## monoclinic HfO2 (No. 14), substitutional Ru on the Hf site
r2SCAN with HSE06 band edges results
remark: not converged with the cell's size; less sure for a partly filled d or f shell; a charge may not be stable; the carriers may be the host's own; the host's gap may be too narrow
transition level above valence band (+3/+2): 0.19 eV
transition level below conduction band (+3/+2): 5.50 eV